Crystal, Symmetry, Case, Theory, Calculated smallest direct gap [eV], observed
K2CuLaCl6, "Fm-3m, #225", at 2 GPa, GGA-PBEsol, 2.570, -
InGaAl2N4, "Pm, #6", "+2.4% biaxial strain in the (010) plane, other dimensions held", HSE06@PBE, 2.472, -
rhombohedral BaTiO3, R3m, +1.5% biaxial strain in the (0001) plane, PBEsol0, 5.011, "unstrained BaTiO3 (P4mm): smallest direct gap = 3.05 eV (298 K, optical absorption)"
HfSnS4, "P-3m1, #164", -, PBE+D3(BJ), 1.612, -